First-principles data

[r2SCAN meta-GGA] FeV2B2 in No. 71: relative change in magnetic moment per unit volumetric strain, (dM/M)/(dV/V) = 2.03, B = 259 GPa
[r2SCAN meta-GGA] HfMnN2 in No. 141: relative change in magnetic moment per unit volumetric strain, (dM/M)/(dV/V) = 0.36, B = 183 GPa
[r2SCAN+U] alpha-dicobalt diphosphate: relative change in magnetic moment per unit volumetric strain, (dM/M)/(dV/V) = 0.01, B = 129 GPa
[r2SCAN meta-GGA] YbNaSe2 in No. 166: relative change in magnetic moment per unit volumetric strain, (dM/M)/(dV/V) = -0.06, B = 39.4 GPa
[r2SCAN+rVV10] VNi2TeSe2 in No. 11: relative change in magnetic moment per unit volumetric strain, (dM/M)/(dV/V) = 2.16, B = 25.5 GPa
[r2SCAN meta-GGA] Sc6CoRu in I4/mmm: relative change in magnetic moment per unit volumetric strain, (dM/M)/(dV/V) = 0.37, B = 72.8 GPa
[r2SCAN meta-GGA] GaTi4Se8 in F-43m: relative change in magnetic moment per unit volumetric strain, (dM/M)/(dV/V) = 0.82, B = 58.2 GPa
[r2SCAN meta-GGA] Re2Cs3SF10 in No. 139: relative change in magnetic moment per unit volumetric strain, (dM/M)/(dV/V) = 0.54, B = 15.9 GPa
[r2SCAN meta-GGA] CoNi2Cu in P4/mmm: relative change in magnetic moment per unit volumetric strain, (dM/M)/(dV/V) = 0.72, B = 199 GPa
[r2SCAN meta-GGA] ScFeZn in Imma: relative change in magnetic moment per unit volumetric strain, (dM/M)/(dV/V) = 1.09, B = 95.5 GPa
[r2SCAN meta-GGA] FeY2Ge2 in No. 12: relative change in magnetic moment per unit volumetric strain, (dM/M)/(dV/V) = 0.74, B = 87.7 GPa
[r2SCAN+U] MnBiTeO6 in No. 14: relative change in magnetic moment per unit volumetric strain, (dM/M)/(dV/V) = 0.13, B = 106 GPa
[r2SCAN+rVV10] NbCo2S3 in No. 11: relative change in magnetic moment per unit volumetric strain, (dM/M)/(dV/V) = 0.39, B = 34.6 GPa
[r2SCAN meta-GGA] In2La6C in No. 225: relative change in magnetic moment per unit volumetric strain, (dM/M)/(dV/V) = 0.74, B = 40.4 GPa
[r2SCAN meta-GGA] In4CoSc5 in No. 123: relative change in magnetic moment per unit volumetric strain, (dM/M)/(dV/V) = 0.71, B = 75.9 GPa
[r2SCAN meta-GGA] Zn3Pt12Rh in No. 123: relative change in magnetic moment per unit volumetric strain, (dM/M)/(dV/V) = 3.42, B = 243 GPa